{"compound": "(010)-oriented Cd₅S₂SeTe₂ surface", "space_group": "Cm, #8", "system": "d_slab = 4.3 Å", "method": "r2SCAN", "EA [eV]": 3.49}
{"compound": "Nb₅VNi₂", "space_group": "P4̄m2, #115", "method": "PBEsol", "bulk modulus K [GPa]": 199}
{"compound": "alpha-ruthenium(III) iodide", "space_group": "R3̄, #148", "system": "two-dimensional crystal, 2 ML", "method": "r²SCAN+rVV10", "vacuum work function [eV]": 5.57}
{"compound": "Zr5Ge3", "space_group": "P63/mcm", "system": "Sb substituting for Ge, 1 in 12", "method": "r2SCAN", "cell parameter a [Å]": 8.113, "unit-cell edge length c [Å]": 5.632, "average nearest-neighbor distance at the 11-coordinate dopant site [Å]": 3.022, "ΔV/V (per-atom volumes) [%]": 1.183}